At the r²SCAN+rVV10//rev-vdW-DF2 level, an adsorbed layer of (CH3)3CN on Si-terminated TaSi2(10-12) (2.04 nm² surface supercell) (remark: not checked against measurements; the surface itself rearranges; a forced packing, past saturation; may be far too high, as forms that rebuild the surface were set aside) shows a mean formation energy per adsorbate at 4.9 per nm², referenced to CH4(g), NH3(g) and H2(g) of 3.49 eV. At the r²SCAN+rVV10//rev-vdW-DF2 level, adsorbed layer of C atoms on Ir(211) (1.09 nm² surface supercell) (remark: the surface itself rearranges) shows a mean reaction energy per adsorbate for forming the adlayer from CH4(g) and H2(g), at 16.4 nm⁻² of 2.40 eV and a mean reaction energy per adsorbate for forming the adlayer from CH4(g) and H2(g), at 17.4 nm⁻² of 2.47 eV. At the r²SCAN+rVV10//rev-vdW-DF2 level, OH on Mo(110) (1.12 nm² surface supercell) shows a mean reaction energy per adsorbate for forming the adlayer from H2O(g) and H2(g), at 0.9 nm⁻² of -1.56 eV, a mean reaction energy per adsorbate for forming the adlayer from H2O(g) and H2(g), at 2.7 nm⁻² of -1.57 eV, a mean reaction energy per adsorbate for forming the adlayer from H2O(g) and H2(g), at 5.3 nm⁻² of -1.51 eV, a mean reaction energy per adsorbate for forming the adlayer from H2O(g) and H2(g), at 8.0 nm⁻² of -1.47 eV, a mean reaction energy per adsorbate for forming the adlayer from H2O(g) and H2(g), at 10.7 nm⁻² of -1.44 eV and a mean reaction energy per adsorbate for forming the adlayer from H2O(g) and H2(g), at 14.3 nm⁻² of -1.35 eV. According to optB88-vdW//rev-vdW-DF2, SiH-covered Si-terminated C54-TiSi2(111) (1.36 nm² surface supercell) (remark: not checked against measurements; the surface itself rearranges) has a mean reaction energy per adsorbate for forming the adlayer from SiH4(g) and H2(g), at 6.6 nm⁻² of -0.27 eV, a mean reaction energy per adsorbate for forming the adlayer from SiH4(g) and H2(g), at 8.8 nm⁻² of -0.24 eV, a mean reaction energy per adsorbate for forming the adlayer from SiH4(g) and H2(g), at 11.0 nm⁻² of -0.18 eV and a mean reaction energy per adsorbate for forming the adlayer from SiH4(g) and H2(g), at 13.2 nm⁻² of -0.04 eV.